At the HSE level, Ca<sub>2</sub>AsN<sub>3</sub> in #36 shows a computed band gap E<sub>g</sub> of 3.93 eV.
According to r²SCAN, CsTb<sub>7</sub>Ni<sub>4</sub>Cu<sub>12</sub>Si<sub>14</sub>Bi<sub>2</sub> in #123 (remark: 4f levels left out) has a computed band gap E<sub>g</sub> of 0.00 eV.
At the DD-RSH-CAM with spin-orbit coupling level, K2HgCdF6 in P21/c shows a computed band gap E<sub>g</sub> of 7.34 eV.
According to r2SCAN+rVV10, Cd5O2(PO4)2 in P21/c has a computed band gap E<sub>g</sub> of 2.01 eV.